DFT results

[r2SCAN meta-GGA] Ba2Al6O11 (space group Pnnm): 5p-projected electron count per Ba site in the occupied bands = 5.9, centre of gravity of the occupied Ba 5p states with respect to the top of the valence band = -10.55 eV, 3p-projected electron count per Al site in the occupied bands = 0.7, centre of gravity of the occupied Al 3p states with respect to the top of the valence band = -3.48 eV, 2p-projected electron count per O site in the occupied bands = 5.3, centre of gravity of the occupied O 2p states with respect to the top of the valence band = -2.35 eV
[r2SCAN meta-GGA] Y2NiGe6 (space group Amm2): 4d-projected electron count per Y site in the occupied bands = 2.2, normalized first moment of the occupied Y 4d projected density of states about EF = -2.80 eV, 3d-projected electron count per Ni site in the occupied bands = 8.9, normalized first moment of the occupied Ni 3d projected density of states about EF = -2.49 eV, 4s-projected electron count per Ge site in the occupied bands = 1.4, normalized first moment of the occupied Ge 4s projected density of states about EF = -8.73 eV
[r2SCAN meta-GGA] Ca2Ge7O16 (space group P-4b2): 4s-projected electron count per Ge site in the occupied bands = 0.6, centre of gravity of the occupied Ge 4s states with respect to the top of the valence band = -7.38 eV, 4p-projected electron count per Ge site in the occupied bands = 1.0, centre of gravity of the occupied Ge 4p states with respect to the top of the valence band = -4.20 eV, 2p-projected electron count per O site in the occupied bands = 5.1, centre of gravity of the occupied O 2p states with respect to the top of the valence band = -2.33 eV
[r2SCAN meta-GGA] MnAsSe (space group Pmn21): 4p-projected electron count per Se site in the occupied bands = 4.6, normalized first moment of the occupied Se 4p projected density of states about EF = -4.05 eV
[r2SCAN meta-GGA] AcBiV2O8 (space group I-4m2): 5f-projected electron count per Ac site in the occupied bands = 0.4, centre of gravity of the occupied Ac 5f states with respect to the top of the valence band = -1.72 eV, 3d-projected electron count per V site in the occupied bands = 2.9, centre of gravity of the occupied V 3d states with respect to the top of the valence band = -2.73 eV, 2p-projected electron count per O site in the occupied bands = 4.8, centre of gravity of the occupied O 2p states with respect to the top of the valence band = -1.74 eV
[r2SCAN+rVV10] Y4NiTeSe2 (space group P2/m): 4d-projected electron count per Y site in the occupied bands = 2.1, normalized first moment of the occupied Y 4d projected density of states about EF = -2.72 eV, 3d-projected electron count per Ni site in the occupied bands = 8.9, normalized first moment of the occupied Ni 3d projected density of states about EF = -1.81 eV, 5s-projected electron count per Te site in the occupied bands = 1.6, normalized first moment of the occupied Te 5s projected density of states about EF = -12.62 eV
[r2SCAN+rVV10] CuAsS (space group R-3m): 3d-projected electron count per Cu site in the occupied bands = 9.5, normalized first moment of the occupied Cu 3d projected density of states about EF = -2.83 eV, 4s-projected electron count per As site in the occupied bands = 1.8, normalized first moment of the occupied As 4s projected density of states about EF = -10.41 eV, 4p-projected electron count per As site in the occupied bands = 3.1, 3p-projected electron count per S site in the occupied bands = 4.8
[r2SCAN meta-GGA] Ca2CoPt3Si4 (space group P-4m2): 3d-projected electron count per Co site in the occupied bands = 8.0, normalized first moment of the occupied Co 3d projected density of states about EF = -1.93 eV, 5d-projected electron count per Pt site in the occupied bands = 9.0, normalized first moment of the occupied Pt 5d projected density of states about EF = -4.54 eV, 3p-projected electron count per Si site in the occupied bands = 3.1, normalized first moment of the occupied Si 3p projected density of states about EF = -3.93 eV
[r2SCAN meta-GGA] RbLaTe2O8 (space group C2/c): 4p-projected electron count per Rb site in the occupied bands = 6.0, centre of gravity of the occupied Rb 4p states with respect to the top of the valence band = -8.15 eV, 5d-projected electron count per La site in the occupied bands = 1.1, centre of gravity of the occupied La 5d states with respect to the top of the valence band = -2.65 eV, 4f-projected electron count per La site in the occupied bands = 0.2, centre of gravity of the occupied La 4f states with respect to the top of the valence band = -1.60 eV
[r2SCAN+rVV10] NaTlTeBr6 (space group P-31c): 4p-projected electron count per Br site in the occupied bands = 5.4, centre of gravity of the occupied Br 4p states with respect to the top of the valence band = -1.99 eV
[r2SCAN+rVV10] Cs3Nd2ErS6 (space group C2/m): 5p-projected electron count per Cs site in the occupied bands = 6.0, centre of gravity of the occupied Cs 5p states with respect to the top of the valence band = -7.87 eV, 5d-projected electron count per Nd site in the occupied bands = 1.8, 5d-projected electron count per Er site in the occupied bands = 1.8, 3p-projected electron count per S site in the occupied bands = 4.9, centre of gravity of the occupied S 3p states with respect to the top of the valence band = -1.26 eV
[r2SCAN meta-GGA] LaNiPd (space group Immm): 4d-projected electron count per Pd site in the occupied bands = 9.3, normalized first moment of the occupied Pd 4d projected density of states about EF = -3.33 eV
[r2SCAN meta-GGA] HfRuGa (space group P-62m): 5d-projected electron count per Hf site in the occupied bands = 3.0, normalized first moment of the occupied Hf 5d projected density of states about EF = -2.54 eV, 4d-projected electron count per Ru site in the occupied bands = 7.3, normalized first moment of the occupied Ru 4d projected density of states about EF = -2.49 eV, 4s-projected electron count per Ga site in the occupied bands = 1.1, normalized first moment of the occupied Ga 4s projected density of states about EF = -7.36 eV
[r2SCAN meta-GGA] Gd2Fe2I (space group P63/mmc): 5d-projected electron count per Gd site in the occupied bands = 2.2, normalized first moment of the occupied Gd 5d projected density of states about EF = -2.21 eV, 4f-projected electron count per Gd site in the occupied bands = 7.0, normalized first moment of the occupied Gd 4f projected density of states about EF = -5.67 eV, 3d-projected electron count per Fe site in the occupied bands = 6.8, normalized first moment of the occupied Fe 3d projected density of states about EF = -2.18 eV
[r2SCAN+rVV10] La4As2PS (space group P2/m): 5d-projected electron count per La site in the occupied bands = 1.9, 4f-projected electron count per La site in the occupied bands = 0.2, normalized first moment of the occupied La 4f projected density of states about EF = -2.18 eV, 4s-projected electron count per As site in the occupied bands = 1.5, normalized first moment of the occupied As 4s projected density of states about EF = -10.32 eV, 4p-projected electron count per As site in the occupied bands = 3.8
[r2SCAN+rVV10] Ba2AuBi2 (space group C2/m): 5p-projected electron count per Ba site in the occupied bands = 6.0, normalized first moment of the occupied Ba 5p projected density of states about EF = -14.11 eV, 5d-projected electron count per Au site in the occupied bands = 9.8, normalized first moment of the occupied Au 5d projected density of states about EF = -4.74 eV, 6s-projected electron count per Bi site in the occupied bands = 1.8, normalized first moment of the occupied Bi 6s projected density of states about EF = -10.77 eV
[r2SCAN meta-GGA] Ni5Pd2Pt5 (space group C2/m): 3d-projected electron count per Ni site in the occupied bands = 8.7, normalized first moment of the occupied Ni 3d projected density of states about EF = -2.08 eV, 4d-projected electron count per Pd site in the occupied bands = 9.3, normalized first moment of the occupied Pd 4d projected density of states about EF = -3.14 eV, 5d-projected electron count per Pt site in the occupied bands = 9.0, normalized first moment of the occupied Pt 5d projected density of states about EF = -3.61 eV
[r2SCAN meta-GGA] EuMgRuH6 (space group F-43m): 5d-projected electron count per Eu site in the occupied bands = 1.8, centre of gravity of the occupied Eu 5d states with respect to the top of the valence band = -5.32 eV, 4f-projected electron count per Eu site in the occupied bands = 6.9, centre of gravity of the occupied Eu 4f states with respect to the top of the valence band = -0.09 eV, 4d-projected electron count per Ru site in the occupied bands = 7.6, centre of gravity of the occupied Ru 4d states with respect to the top of the valence band = -3.85 eV
[r2SCAN meta-GGA] Pt12AgGa3 (space group P4/mmm): 5d-projected electron count per Pt site in the occupied bands = 8.9, normalized first moment of the occupied Pt 5d projected density of states about EF = -3.37 eV, 4d-projected electron count per Ag site in the occupied bands = 9.8, normalized first moment of the occupied Ag 4d projected density of states about EF = -4.45 eV, 4s-projected electron count per Ga site in the occupied bands = 1.2, normalized first moment of the occupied Ga 4s projected density of states about EF = -7.05 eV
[r2SCAN+rVV10] La5CuBi3 (space group P63/mcm): 5d-projected electron count per La site in the occupied bands = 2.2, normalized first moment of the occupied La 5d projected density of states about EF = -1.78 eV, 4f-projected electron count per La site in the occupied bands = 0.1, normalized first moment of the occupied La 4f projected density of states about EF = -1.60 eV, 3d-projected electron count per Cu site in the occupied bands = 9.7, normalized first moment of the occupied Cu 3d projected density of states about EF = -3.19 eV
[r2SCAN meta-GGA] BiScO3 (bismuth scandate) (space group C2/m): 2p-projected electron count per O site in the occupied bands = 5.0, centre of gravity of the occupied O 2p states with respect to the top of the valence band = -2.61 eV
[r2SCAN+rVV10] C2H8BiGeNS4 (space group P21): 2p-projected electron count per N site in the occupied bands = 3.1, centre of gravity of the occupied N 2p states with respect to the top of the valence band = -7.87 eV, 1s-projected electron count per H site in the occupied bands = 0.6, centre of gravity of the occupied H 1s states with respect to the top of the valence band = -5.86 eV, 6s-projected electron count per Bi site in the occupied bands = 2.0, centre of gravity of the occupied Bi 6s states with respect to the top of the valence band = -9.51 eV
[r2SCAN meta-GGA] LaScRuO6 (space group P312): 4d-projected electron count per Ru site in the occupied bands = 5.4, normalized first moment of the occupied Ru 4d projected density of states about EF = -4.83 eV, 2p-projected electron count per O site in the occupied bands = 4.8, normalized first moment of the occupied O 2p projected density of states about EF = -2.66 eV
[r2SCAN+rVV10] C19H12BrN (space group P-1): 2p-projected electron count per C site in the occupied bands = 2.8, centre of gravity of the occupied C 2p states with respect to the top of the valence band = -4.93 eV, 1s-projected electron count per H site in the occupied bands = 0.7, centre of gravity of the occupied H 1s states with respect to the top of the valence band = -6.00 eV, 2p-projected electron count per N site in the occupied bands = 3.6, centre of gravity of the occupied N 2p states with respect to the top of the valence band = -3.45 eV
[r2SCAN meta-GGA] Rb3ReO5 (space group P3121): 4p-projected electron count per Rb site in the occupied bands = 6.0, centre of gravity of the occupied Rb 4p states with respect to the top of the valence band = -9.25 eV, 5d-projected electron count per Re site in the occupied bands = 3.9, centre of gravity of the occupied Re 5d states with respect to the top of the valence band = -4.47 eV, 2p-projected electron count per O site in the occupied bands = 4.9, centre of gravity of the occupied O 2p states with respect to the top of the valence band = -1.92 eV
[r2SCAN meta-GGA] GdBiCu2O2Se2 (space group P4mm): 6p-projected electron count per Bi site in the occupied bands = 1.5, centre of gravity of the occupied Bi 6p states with respect to the top of the valence band = -5.13 eV, 3d-projected electron count per Cu site in the occupied bands = 9.8, centre of gravity of the occupied Cu 3d states with respect to the top of the valence band = -1.99 eV, 2p-projected electron count per O site in the occupied bands = 4.9, centre of gravity of the occupied O 2p states with respect to the top of the valence band = -4.35 eV
[r2SCAN meta-GGA] Ti4Mn5Al (space group P4/mmm): 3d-projected electron count per Ti site in the occupied bands = 3.0, normalized first moment of the occupied Ti 3d projected density of states about EF = -1.74 eV, 3d-projected electron count per Mn site in the occupied bands = 5.9, normalized first moment of the occupied Mn 3d projected density of states about EF = -2.09 eV, 3p-projected electron count per Al site in the occupied bands = 2.6, normalized first moment of the occupied Al 3p projected density of states about EF = -3.56 eV
[r2SCAN meta-GGA] YCo2Al (space group Pmma): 4d-projected electron count per Y site in the occupied bands = 2.3, normalized first moment of the occupied Y 4d projected density of states about EF = -2.42 eV, 3d-projected electron count per Co site in the occupied bands = 7.7, normalized first moment of the occupied Co 3d projected density of states about EF = -2.82 eV, 3p-projected electron count per Al site in the occupied bands = 2.4, normalized first moment of the occupied Al 3p projected density of states about EF = -2.72 eV
[r2SCAN meta-GGA] Pd3Pt3In2 (space group Pmmm): 5p-projected electron count per In site in the occupied bands = 2.0, normalized first moment of the occupied In 5p projected density of states about EF = -4.14 eV
[r2SCAN meta-GGA] La2CuAl7 (space group P-4m2): 5d-projected electron count per La site in the occupied bands = 2.3, normalized first moment of the occupied La 5d projected density of states about EF = -2.44 eV, 4f-projected electron count per La site in the occupied bands = 0.2, normalized first moment of the occupied La 4f projected density of states about EF = -1.67 eV, 3d-projected electron count per Cu site in the occupied bands = 9.7, normalized first moment of the occupied Cu 3d projected density of states about EF = -3.44 eV
[r2SCAN+rVV10] Pt2Te4Cl (space group R-3m): 3p-projected electron count per Cl site in the occupied bands = 5.5, normalized first moment of the occupied Cl 3p projected density of states about EF = -2.66 eV
[r2SCAN+rVV10] Tl3Bi2CrSe6 (space group C2/m): 3d-projected electron count per Cr site in the occupied bands = 4.7, centre of gravity of the occupied Cr 3d states with respect to the top of the valence band = -2.40 eV, 4p-projected electron count per Se site in the occupied bands = 4.6, centre of gravity of the occupied Se 4p states with respect to the top of the valence band = -2.73 eV